Computed values

bixbyite In2O3 (Ia-3), Mg on In's site next to a vacancy of In, charge 0, spin 1, on the In site with 6 O at a mean 2.18 Å and the In site with 6 O at a mean 2.19 Å, about C1 symmetry; r2SCAN on HSE06 geometries; total spin population on the In atoms 0.00 electrons; total spin population on the Mg atoms 0.00 electrons; total spin population on the O atoms 2.00 electrons
silicon, Sn_Si-In_Si complex, spin-1/2 defect with charge 0 in a roughly C_3v configuration; PBEsol on HSE06 geometries; total spin population on the In atoms 0.10 electrons; total spin population on the Si atoms 0.72 electrons; total spin population on the Sn atoms 0.17 electrons
indium phosphide, V_P defect, 0 charge state, electron spin 1/2, approximately tetragonal (D2d) center; HSE06 hybrid DFT (remark: this charge is never the stable one; a mean over unlike nuclei or directions); total spin population on the In atoms 0.61 electrons; total spin population on the P atoms 0.40 electrons